First-principles data

compound; system; method; remark; impurity-induced excess boundary resistance (resistance × area) [fΩ m²]; resistance–area product (RA) [fΩ m²]; mean reflection coefficient for electrons [%]; area-normalised Landauer conductance, G/A [×10¹⁵ S/m²]
substitutional Ti on the Co sublattice at the Σ3 (112)[1-10] symmetric tilt boundary in fluorite CoSi2; 0.96 solute atoms/nm²; LAK + Landauer transport; "the same calculation in r2SCAN missed its lab check on pure metals' clean boundaries; may not be converged"; 0.050; 1.86; 60.0; 0.3226
S solute at the (11-23)[1-100] STGB in hcp Ru; substitutional (Ru replaced), solute loading 3.63 atoms per nm²; PBEsol + Landauer transport; "the same calculation in r2SCAN missed its lab check on pure metals' clean boundaries; the solute changed the boundary's structure; may not be converged"; 0.233; 0.881; 60.4; 0.6857
Ti at the Σ5 (210)[001] symmetric tilt grain boundary of Al (fcc); substitutional (Al replaced), solute loading 1.12 atoms per nm²; PBEsol + Landauer transport; "the same calculation in r2SCAN missed its lab check on pure metals' clean boundaries; may not be converged"; 0.088; 0.474; 41.5; 0.8743
C54 TiSi2 (113) twin boundary with Co substituting for Si; 2.79 solute atoms per nm², with a the shortest axis and c the longest; LAK + Landauer transport; "the same calculation in r2SCAN missed its lab check on pure metals' clean boundaries; the solute changed the boundary's structure; may not be converged"; 0.010; 1.67; 50.2; 0.3009
magnesium on the Al sublattice at the Σ3 (111)[1-10] symmetric tilt grain boundary in RuAl with the CsCl structure; 6.49 solute atoms/nm²; r²SCAN + Landauer transport; "this method missed its lab check on pure metals' clean boundaries; may not be converged"; -0.4; 1.10; 60.4; 0.5489
Mo at the Σ9 (221)[1-10] symmetric tilt grain boundary in fcc Ir; substituting for Ir, 4.51 solute atoms per nm²; PBEsol + spin-orbit coupling + Landauer transport; "the same calculation in r2SCAN missed its lab check on pure metals' clean boundaries; may not be converged"; 0.218; 0.890; 62.5; 0.7024
Ag at the Σ3 (112)[1-10] coherent twin boundary in bcc W; substitutional (W replaced), solute loading 8.13 atoms per nm²; LAK + Landauer transport; "the same calculation in r2SCAN missed its lab check on pure metals' clean boundaries; the solute changed the boundary's structure; may not be converged"; 0.6; 1.71; 55.6; 0.3248
Cu at the symmetric Σ9 (114)[1-10] tilt GB in Rh (fcc); substitutional (Rh replaced), solute loading 3.26 atoms per nm²; LAK + Landauer transport; "the same calculation in r2SCAN missed its lab check on pure metals' clean boundaries; may not be converged"; 0.048; 0.447; 51.7; 1.155